[r2SCAN] titanium tin oxide TiSn₉O₂₀ [C2/m]: magnetization M = 0.00 μB/atom